DFT results

WC predicts that Si(110) surface (H-terminated 5.8 Å slab) has an E_vac − E_CBM of 3.5 eV. r2SCAN+rVV10 predicts that In2GaAl2As5 (R3m, #160) (remark: doubtful: it includes the strain energy of another functional's geometry) has a formation energy from the elements of -0.4 eV per atom. PBEsol gives the (100) surface of AgNiIn (I4mm) (7.9 Å film) a vacuum work function of 4.3 eV. r2SCAN predicts that VW2Si6(110) surface (Immm, #71) (8.8 Å thin film) (remark: doubtful: it includes the strain energy of another functional's geometry) has a specific surface energy of 2.4 J/m². r2SCAN gives RuTiO4 (Cmmm, #65) a density of states within about 0.2 eV of the Fermi energy of 0.391 states/eV per atom, a near-EF spin polarization of -91.69 % and a maximum local spin moment of 1.150 μB. MACE-MPA-0 (machine-learned potential) gives Pb2ZrTiO6 (Amm2) (remark: without LO-TO splitting) a highest phonon wavenumber at q = 0 (without LO–TO splitting) of 786 cm⁻¹. PBE gives a neutral Ga-site vacancy in Ga3PO7 (R3m, #160) (33-site supercell, all Δμ = 0 relative to the elemental phases) (remark: doubtful: it includes the strain energy of another functional's geometry) a defect formation energy of 9.7 eV. PET-OMAD-S (machine-learned potential) predicts that Pb6TeSe2S3 (C2/m, #12) has a polycrystalline shear wave velocity of 1.608 km s⁻¹ and a Debye temperature derived from elastic moduli of 176.7 K.